{"compound": "InSr3O", "space_group": "Pm-3m", "system": "+2% biaxial strain in the (001) plane, other dimensions held", "method": "HSE06", "calculated band-gap energy [eV]": 0.00}